DFT results

r²SCAN run on Ba3Br2O4Te in Amm2, No. 38 finished: volumetric mass density = 5.21 g cm⁻³, decomposition energy ΔEd (compound minus competing phases) = 15 meV per atom, cohesive energy = 4.68 eV atom⁻¹
r²SCAN+rVV10 run on Cs2K in I4/mmm finished: volumetric mass density = 1.64 g cm⁻³, decomposition energy ΔEd (compound minus competing phases) = -7 meV per atom, cohesive energy = 0.83 eV atom⁻¹, density of states at the Fermi energy = 1.10 per eV per atom
r²SCAN run on Cd3BeSe4 in I-42m finished: volumetric mass density = 5.42 g cm⁻³, decomposition energy ΔEd (compound minus competing phases) = 24 meV per atom, cohesive energy = 2.92 eV atom⁻¹
r²SCAN run on PrLuSe3 in Cmcm finished: volumetric mass density = 6.94 g cm⁻³, decomposition energy ΔEd (compound minus competing phases) = -4 meV per atom
r²SCAN run on Sc2CrGe2 (scandium chromium germanide) in P4/mbm, No. 127, no spin finished: volumetric mass density = 5.53 g cm⁻³, cohesive energy = 4.33 eV atom⁻¹, density of states at the Fermi energy = 0.789 per eV per atom
r²SCAN+rVV10 run on Y3Te4 (yttrium telluride) in C2/m, No. 12 finished: volumetric mass density = 5.67 g cm⁻³, decomposition energy ΔEd (compound minus competing phases) = 45 meV per atom, cohesive energy = 4.93 eV atom⁻¹, density of states at the Fermi energy = 0.24 per eV per atom
r²SCAN+rVV10 run on CsBi3Se5 (cesium bismuth selenide) in Pnma, No. 62 finished: volumetric mass density = 6.59 g cm⁻³, decomposition energy ΔEd (compound minus competing phases) = -7 meV per atom, cohesive energy = 3.12 eV atom⁻¹
r²SCAN run on Gd3Y13O24 (gadolinium yttrium oxide) in P1, No. 1 finished: volumetric mass density = 5.54 g cm⁻³, decomposition energy ΔEd (compound minus competing phases) = 1 meV per atom, cohesive energy = 7.19 eV atom⁻¹
r²SCAN+rVV10 run on K3SbSe4 in R3c, No. 161 finished: volumetric mass density = 3.67 g cm⁻³, decomposition energy ΔEd (compound minus competing phases) = -30 meV per atom, cohesive energy = 3.07 eV atom⁻¹
r²SCAN run on HfRhP (hafnium rhodium phosphide) in Pnma, No. 62 finished: volumetric mass density = 11.57 g cm⁻³, decomposition energy ΔEd (compound minus competing phases) = -164 meV per atom, cohesive energy = 6.38 eV atom⁻¹, density of states at the Fermi energy = 0.06 per eV per atom
r²SCAN run on Sr2Hf7O16 (strontium hafnium oxide) in R-3, No. 148 finished: volumetric mass density = 8.92 g cm⁻³, decomposition energy ΔEd (compound minus competing phases) = 4 meV per atom, cohesive energy = 7.48 eV atom⁻¹
r²SCAN run on MgAl2S4 (magnesium aluminum sulfide) in Cccm, No. 66 finished: volumetric mass density = 2.42 g cm⁻³, decomposition energy ΔEd (compound minus competing phases) = 161 meV per atom, cohesive energy = 4.20 eV atom⁻¹